DFT results

Task: estimate the ωB97M-V/SMD//B3LYP-D4 result for the aqueous cleavage of the Si-O bond of Si(OH)2-O in the ring Si(OH)2O(SiH2O)4 (a cluster model of SiO2) by HO2⁻ (keeping its O-O bond) (3 extra explicit H2O, [etchant] = 1 M, associative pathway) (remark: this method missed its lab check).
Answer: gas-phase electronic part of the Gibbs energy barrier at 25 °C 33.4 kJ/mol, continuum solvation part of the Gibbs energy barrier at 25 °C 17.9 kJ/mol, zero-point part of the Gibbs energy barrier at 25 °C -0.5 kJ/mol, thermal enthalpy part of the Gibbs energy barrier at 25 °C -3.3 kJ/mol and entropic (-TΔS) part of the Gibbs energy barrier at 25 °C 7.7 kJ/mol

Q: What does ωB97M-V/SMD//B3LYP-D4 give for the water-phase oxidation of Si-Si in the silicon model cluster SiH(SiH₃)(OH)-SiH₃ by peroxyacetic acid with HF (3 more explicit waters, c(etchant) = 1 mol/L, etchant preassembled, oxidation in multiple steps) (remark: this method missed its lab check)?
A: The gas-phase electronic part of the Gibbs energy barrier at 25 °C is 14.8 kJ/mol, the continuum solvation part of the Gibbs energy barrier at 25 °C is 7.2 kJ/mol, the zero-point part of the Gibbs energy barrier at 25 °C is 2.2 kJ/mol, the thermal enthalpy part of the Gibbs energy barrier at 25 °C is -3.2 kJ/mol and the entropic (-TΔS) part of the Gibbs energy barrier at 25 °C is 60.9 kJ/mol.

Task: estimate the ωB97M-V/SMD//B3LYP-D4 result for the aqueous Al(NH₂)₂(NH₃)-NHAl(NH₂)₂(NH₃) + HF₂⁻ reaction (Al–N cleavage, AlN cluster model) (plus 3 explicit H2O, etchant conc. 1 M, route beginning with attachment of the incoming group to the metal) (remark: this method missed its lab check; the metal has fewer neighbors than in many solids, so may react far more easily than its film; the metal may hold too few waters; ωB97M-V's barriers on metals are below measured ones; forms with a further bridge, which can be much lower, were left out).
Answer: gas-phase electronic part of the Gibbs energy barrier at 25 °C 56.8 kJ/mol, continuum solvation part of the Gibbs energy barrier at 25 °C -10.3 kJ/mol, zero-point part of the Gibbs energy barrier at 25 °C -3.5 kJ/mol, thermal enthalpy part of the Gibbs energy barrier at 25 °C -0.5 kJ/mol and entropic (-TΔS) part of the Gibbs energy barrier at 25 °C 1.2 kJ/mol

Q: What does ωB97M-V/SMD//B3LYP-D4 give for the reaction of HCl with AlF₂(H₂O)–NHAl(OH)₂(H₂O) (model compound for AlN) that cleaves the Al–N linkage in aqueous solution (3 more waters included explicitly, 1 mol dm⁻³ etchant with its components already associated, metal first takes up the new ligand) (remark: this method missed its lab check; the metal has fewer neighbors than in many solids, so may react far more easily than its film; the metal may hold too few waters; ωB97M-V's barriers on metals are below measured ones; forms with a further bridge, which can be much lower, were left out)?
A: The gas-phase electronic part of the Gibbs energy barrier at 25 °C is 87.5 kJ/mol, the continuum solvation part of the Gibbs energy barrier at 25 °C is -3.4 kJ/mol, the zero-point part of the Gibbs energy barrier at 25 °C is -9.5 kJ/mol, the thermal enthalpy part of the Gibbs energy barrier at 25 °C is -0.1 kJ/mol and the entropic (-TΔS) part of the Gibbs energy barrier at 25 °C is -1.2 kJ/mol.

Task: estimate the ωB97M-V/SMD//B3LYP-D4 result for Si–O scission in SiF₃-OH by H₃PO₄(aq) (3 extra explicit H2O, [etchant] = 1 M, associative pathway) (remark: this method missed its lab check; rough, as its top isn't a saddle).
Answer: gas-phase electronic part of the Gibbs energy barrier at 25 °C -68.6 kJ/mol, continuum solvation part of the Gibbs energy barrier at 25 °C 47.6 kJ/mol, zero-point part of the Gibbs energy barrier at 25 °C 7.7 kJ/mol, thermal enthalpy part of the Gibbs energy barrier at 25 °C -1.7 kJ/mol and entropic (-TΔS) part of the Gibbs energy barrier at 25 °C 57.0 kJ/mol

Q: What does ωB97M-V/SMD//B3LYP-D4 give for the wet-etch step in which aqueous F⁻ breaks the Si-Ge bond of the SiGe cluster model Si(GeH₃)(OH)₂-GeH₃ (6 extra explicit H2O, [etchant] = 1 M, associative pathway) (remark: this method missed its lab check; ωB97M-V's barriers for Ge and SiGe are far above those from measured etch rates)?
A: The gas-phase electronic part of the Gibbs energy barrier at 25 °C is -124.8 kJ/mol, the continuum solvation part of the Gibbs energy barrier at 25 °C is 83.9 kJ/mol, the zero-point part of the Gibbs energy barrier at 25 °C is 11.1 kJ/mol, the thermal enthalpy part of the Gibbs energy barrier at 25 °C is -1.9 kJ/mol and the entropic (-TΔS) part of the Gibbs energy barrier at 25 °C is 60.5 kJ/mol.

Task: estimate the ωB97M-V/SMD//B3LYP-D4 result for the aqueous oxidation of the Si-H bond of Si(GeH3)3-H (a cluster model of SiGe) by H2O2 with F⁻ (3 further explicit waters, etchant at 1 mol/L, its parts already together, multistep oxidation) (remark: this method missed its lab check).
Answer: gas-phase electronic part of the Gibbs energy barrier at 25 °C 18.1 kJ/mol, continuum solvation part of the Gibbs energy barrier at 25 °C 68.3 kJ/mol, zero-point part of the Gibbs energy barrier at 25 °C -5.6 kJ/mol, thermal enthalpy part of the Gibbs energy barrier at 25 °C 3.4 kJ/mol and entropic (-TΔS) part of the Gibbs energy barrier at 25 °C 48.5 kJ/mol

Q: What does ωB97M-V/SMD//B3LYP-D4 give for the aqueous oxidation of the Si-H bond of Si(SiH₃)₂(OH)-H (a cluster model of silicon) by H₂O₂ with HCl (3 more explicit waters, c(etchant) = 1 mol/L, etchant preassembled, oxidation in multiple steps) (remark: this method missed its lab check)?
A: The gas-phase electronic part of the Gibbs energy barrier at 25 °C is 74.1 kJ/mol, the continuum solvation part of the Gibbs energy barrier at 25 °C is -10.6 kJ/mol, the zero-point part of the Gibbs energy barrier at 25 °C is -6.6 kJ/mol, the thermal enthalpy part of the Gibbs energy barrier at 25 °C is 4.0 kJ/mol and the entropic (-TΔS) part of the Gibbs energy barrier at 25 °C is 43.9 kJ/mol.

Task: estimate the ωB97M-V/SMD//B3LYP-D4 result for the reaction of H₂SO₄ with Ti(OH)₃–OTi(OH)₃ (model compound for TiO₂) that cleaves the Ti–O linkage in aqueous solution (3 more waters included explicitly, 1 mol dm⁻³ etchant with its components already associated, metal first takes up the new ligand) (remark: this method missed its lab check; the metal has fewer neighbors than in many solids, so may react far more easily than its film; the metal may hold too few waters; ωB97M-V's barriers on metals are below measured ones; forms with a further bridge, which can be much lower, were left out).
Answer: gas-phase electronic part of the Gibbs energy barrier at 25 °C 12.1 kJ/mol, continuum solvation part of the Gibbs energy barrier at 25 °C 15.7 kJ/mol, zero-point part of the Gibbs energy barrier at 25 °C 4.4 kJ/mol, thermal enthalpy part of the Gibbs energy barrier at 25 °C -5.3 kJ/mol and entropic (-TΔS) part of the Gibbs energy barrier at 25 °C 11.0 kJ/mol

Task: estimate the ωB97M-V/SMD//B3LYP-D4 result for the reaction of HF with GaF₂(H₂O)–NHGa(OH)₂(H₂O) (model compound for GaN) that cleaves the Ga–N linkage in aqueous solution (plus 3 explicit H2O, etchant conc. 1 M, route beginning with attachment of the incoming group to the metal) (remark: this method missed its lab check; the metal has fewer neighbors than in many solids, so may react far more easily than its film; the metal may hold too few waters; ωB97M-V's barriers on metals are below measured ones; forms with a further bridge, which can be much lower, were left out).
Answer: gas-phase electronic part of the Gibbs energy barrier at 25 °C 48.9 kJ/mol, continuum solvation part of the Gibbs energy barrier at 25 °C 10.8 kJ/mol, zero-point part of the Gibbs energy barrier at 25 °C -4.4 kJ/mol, thermal enthalpy part of the Gibbs energy barrier at 25 °C -0.8 kJ/mol and entropic (-TΔS) part of the Gibbs energy barrier at 25 °C 2.7 kJ/mol

Q: What does ωB97M-V/SMD//B3LYP-D4 give for the breaking of the Si–O bond of Si(CH₃)₂–O by the HF₂⁻ ion in aqueous solution, in the Si(CH₃)₂O(SiH₂O)₃ ring representing a low-k organosilicate (3 extra explicit H2O, [etchant] = 1 M, associative pathway) (remark: this method missed its lab check)?
A: The gas-phase electronic part of the Gibbs energy barrier at 25 °C is -34.2 kJ/mol, the continuum solvation part of the Gibbs energy barrier at 25 °C is 38.4 kJ/mol, the zero-point part of the Gibbs energy barrier at 25 °C is 9.6 kJ/mol, the thermal enthalpy part of the Gibbs energy barrier at 25 °C is -0.8 kJ/mol and the entropic (-TΔS) part of the Gibbs energy barrier at 25 °C is 58.1 kJ/mol.

Task: estimate the ωB97M-V/SMD//B3LYP-D4 result for the aqueous cleavage of the Si-H bond of SiF3-H by F⁻ with NH4⁺ (reactants plus 3 explicit H2O, preformed etchant complex conc. 1 M, associative mechanism) (remark: this method missed its lab check).
Answer: gas-phase electronic part of the Gibbs energy barrier at 25 °C 193.3 kJ/mol, continuum solvation part of the Gibbs energy barrier at 25 °C -122.2 kJ/mol, zero-point part of the Gibbs energy barrier at 25 °C -7.8 kJ/mol, thermal enthalpy part of the Gibbs energy barrier at 25 °C -5.9 kJ/mol and entropic (-TΔS) part of the Gibbs energy barrier at 25 °C 10.2 kJ/mol

Q: What does ωB97M-V/SMD//B3LYP-D4 give for the hydrolysis of the Si–F bond in Si(SiH₃)₃–F (a cluster model of halogen-etched silicon) in aqueous solution (associative reaction in pure water with 2 more waters included explicitly) (remark: this method missed its lab check)?
A: The gas-phase electronic part of the Gibbs energy barrier at 25 °C is 46.0 kJ/mol, the continuum solvation part of the Gibbs energy barrier at 25 °C is -17.1 kJ/mol, the zero-point part of the Gibbs energy barrier at 25 °C is 2.3 kJ/mol, the thermal enthalpy part of the Gibbs energy barrier at 25 °C is -6.3 kJ/mol and the entropic (-TΔS) part of the Gibbs energy barrier at 25 °C is 56.7 kJ/mol.

Q: What does ωB97M-V/SMD//B3LYP-D4 give for Ge–Ge bond oxidation in Ge(GeH₃)(OH)F-GeH₃ (a germanium cluster model) by H₂O₂ in aqueous solution (reactants plus 3 explicit H2O, etchant conc. 1 M, multistep oxidative route) (remark: this method missed its lab check; ωB97M-V's barriers for Ge and SiGe are far above those from measured etch rates)?
A: The gas-phase electronic part of the Gibbs energy barrier at 25 °C is -11.2 kJ/mol, the continuum solvation part of the Gibbs energy barrier at 25 °C is 69.7 kJ/mol, the zero-point part of the Gibbs energy barrier at 25 °C is 3.0 kJ/mol, the thermal enthalpy part of the Gibbs energy barrier at 25 °C is -2.6 kJ/mol and the entropic (-TΔS) part of the Gibbs energy barrier at 25 °C is 60.2 kJ/mol.

Q: What does ωB97M-V/SMD//B3LYP-D4 give for the aqueous cleavage of the Sn-O bond of Sn(CH3)(OH)2-OSn(OH)2CH3 (a cluster model of a tin-oxo resist) by water (helped by NH3) (3 additional explicit water molecules, 1 M etchant, hydrolysis) (remark: this method missed its lab check; the metal has fewer neighbors than in many solids, so may react far more easily than its film; the metal may hold too few waters; ωB97M-V's barriers on metals are below measured ones; forms with a further bridge, which can be much lower, were left out)?
A: The gas-phase electronic part of the Gibbs energy barrier at 25 °C is 31.0 kJ/mol, the continuum solvation part of the Gibbs energy barrier at 25 °C is 5.6 kJ/mol, the zero-point part of the Gibbs energy barrier at 25 °C is -4.8 kJ/mol, the thermal enthalpy part of the Gibbs energy barrier at 25 °C is -1.7 kJ/mol and the entropic (-TΔS) part of the Gibbs energy barrier at 25 °C is 3.3 kJ/mol.

Task: estimate the ωB97M-V/SMD//B3LYP-D4 result for the cleavage of the Ge–Ge bond in the Ge cluster model Ge(GeH₃)₃-GeH₃ by aqueous NH₂O⁻ (3 more waters included explicitly, 1 mol dm⁻³ etchant, proceeds directly with no adduct) (remark: this method missed its lab check; ωB97M-V's barriers for Ge and SiGe are far above those from measured etch rates).
Answer: gas-phase electronic part of the Gibbs energy barrier at 25 °C 89.7 kJ/mol, continuum solvation part of the Gibbs energy barrier at 25 °C -3.6 kJ/mol, zero-point part of the Gibbs energy barrier at 25 °C -9.0 kJ/mol, thermal enthalpy part of the Gibbs energy barrier at 25 °C 1.7 kJ/mol and entropic (-TΔS) part of the Gibbs energy barrier at 25 °C 51.7 kJ/mol

Q: What does ωB97M-V/SMD//B3LYP-D4 give for the aqueous oxidation of the Si-Sb bond of Si(OH)3-SbH2 (a cluster model of antimony-doped silicon) by H2O2 (3 further explicit waters, etchant at 1 mol/L, multistep oxidation) (remark: this method missed its lab check)?
A: The gas-phase electronic part of the Gibbs energy barrier at 25 °C is -38.8 kJ/mol, the continuum solvation part of the Gibbs energy barrier at 25 °C is 75.8 kJ/mol, the zero-point part of the Gibbs energy barrier at 25 °C is 7.2 kJ/mol, the thermal enthalpy part of the Gibbs energy barrier at 25 °C is -5.3 kJ/mol and the entropic (-TΔS) part of the Gibbs energy barrier at 25 °C is 63.0 kJ/mol.

Task: estimate the ωB97M-V/SMD//B3LYP-D4 result for the aqueous cleavage of the Si-O bond of Si(OSiH3)2(CH3)-OSiH3 (a cluster model of a low-k organosilicate) by water (helped by F⁻) (3 further explicit waters, etchant at 1 mol/L, associative path) (remark: this method missed its lab check).
Answer: gas-phase electronic part of the Gibbs energy barrier at 25 °C -46.9 kJ/mol, zero-point part of the Gibbs energy barrier at 25 °C 2.8 kJ/mol, thermal enthalpy part of the Gibbs energy barrier at 25 °C -8.5 kJ/mol and entropic (-TΔS) part of the Gibbs energy barrier at 25 °C 76.8 kJ/mol

Task: estimate the ωB97M-V/SMD//B3LYP-D4 result for the aqueous cleavage of the Zr-O bond of Zr(OH)3-OZr(OH)3 (a cluster model of ZrO2) by water (2 further explicit waters, in pure water, hydrolysis) (remark: this method missed its lab check; rough, as its top isn't a saddle; the metal has fewer neighbors than in many solids, so may react far more easily than its film; the metal may hold too few waters; ωB97M-V's barriers on metals are below measured ones; forms with a further bridge, which can be much lower, were left out).
Answer: gas-phase electronic part of the Gibbs energy barrier at 25 °C 51.4 kJ/mol, continuum solvation part of the Gibbs energy barrier at 25 °C -3.4 kJ/mol, zero-point part of the Gibbs energy barrier at 25 °C 0.8 kJ/mol, thermal enthalpy part of the Gibbs energy barrier at 25 °C -2.3 kJ/mol and entropic (-TΔS) part of the Gibbs energy barrier at 25 °C 4.2 kJ/mol

Task: estimate the ωB97M-V/SMD//B3LYP-D4 result for the aqueous cleavage of the Zr-N bond of ZrF3-NH2 (a cluster model of the oxidised surface of a nitride of Zr) by OH⁻ (3 further explicit waters, etchant at 1 mol/L, hydrolysis) (remark: this method missed its lab check; the metal has fewer neighbors than in many solids, so may react far more easily than its film; the metal may hold too few waters; ωB97M-V's barriers on metals are below measured ones).
Answer: gas-phase electronic part of the Gibbs energy barrier at 25 °C 19.3 kJ/mol, continuum solvation part of the Gibbs energy barrier at 25 °C 24.7 kJ/mol, zero-point part of the Gibbs energy barrier at 25 °C 0.2 kJ/mol, thermal enthalpy part of the Gibbs energy barrier at 25 °C -2.0 kJ/mol and entropic (-TΔS) part of the Gibbs energy barrier at 25 °C 5.6 kJ/mol

Task: estimate the ωB97M-V/SMD//B3LYP-D4 result for the Ge–Si bond oxidation reaction between GeH(SiH₃)(OH)-SiH₃ (cluster representation of SiGe) and the aqueous H₂O₂/NH₃ system (3 more explicit waters, c(etchant) = 1 mol/L, etchant preassembled, oxidation in multiple steps) (remark: this method missed its lab check; ωB97M-V's barriers for Ge and SiGe are far above those from measured etch rates).
Answer: gas-phase electronic part of the Gibbs energy barrier at 25 °C 1.6 kJ/mol, continuum solvation part of the Gibbs energy barrier at 25 °C -0.4 kJ/mol, zero-point part of the Gibbs energy barrier at 25 °C 7.5 kJ/mol, thermal enthalpy part of the Gibbs energy barrier at 25 °C -1.2 kJ/mol and entropic (-TΔS) part of the Gibbs energy barrier at 25 °C 58.3 kJ/mol

Q: What does ωB97M-V/SMD//B3LYP-D4 give for the aqueous oxidation of the Si-Sb bond of Si(OH)3-SbH2 (a cluster model of antimony-doped silicon) by HO2⁻ (3 further explicit waters, etchant at 1 mol/L, multistep oxidation) (remark: this method missed its lab check)?
A: The gas-phase electronic part of the Gibbs energy barrier at 25 °C is 23.3 kJ/mol, the continuum solvation part of the Gibbs energy barrier at 25 °C is 5.0 kJ/mol, the zero-point part of the Gibbs energy barrier at 25 °C is 2.5 kJ/mol, the thermal enthalpy part of the Gibbs energy barrier at 25 °C is -3.9 kJ/mol and the entropic (-TΔS) part of the Gibbs energy barrier at 25 °C is 9.3 kJ/mol.

Task: estimate the ωB97M-V/SMD//B3LYP-D4 result for the aqueous oxidation of the Si-Si bond of Si(OH)-Si at a corner of a ten-atom cage cut from silicon and capped with H, as on a (111) face (a cluster model of silicon) by H2SO5 (3 further explicit waters, etchant at 1 mol/L, its parts already together, multistep oxidation) (remark: this method missed its lab check).
Answer: gas-phase electronic part of the Gibbs energy barrier at 25 °C 12.6 kJ/mol, continuum solvation part of the Gibbs energy barrier at 25 °C 31.4 kJ/mol, zero-point part of the Gibbs energy barrier at 25 °C -3.9 kJ/mol, thermal enthalpy part of the Gibbs energy barrier at 25 °C 1.3 kJ/mol and entropic (-TΔS) part of the Gibbs energy barrier at 25 °C 54.2 kJ/mol

Task: estimate the ωB97M-V/SMD//B3LYP-D4 result for the aqueous WO₂(OH)-OWO₂OH + HF₂⁻ reaction (W–O cleavage, WO₃ cluster model) (plus 3 explicit H2O, etchant conc. 1 M, route beginning with attachment of the incoming group to the metal) (remark: this method missed its lab check; the metal has fewer neighbors than in many solids, so may react far more easily than its film; the metal may hold too few waters; ωB97M-V's barriers on metals are below measured ones; forms with a further bridge, which can be much lower, were left out).
Answer: gas-phase electronic part of the Gibbs energy barrier at 25 °C 61.5 kJ/mol, continuum solvation part of the Gibbs energy barrier at 25 °C 1.0 kJ/mol, zero-point part of the Gibbs energy barrier at 25 °C -6.7 kJ/mol, thermal enthalpy part of the Gibbs energy barrier at 25 °C 0.0 kJ/mol and entropic (-TΔS) part of the Gibbs energy barrier at 25 °C -3.1 kJ/mol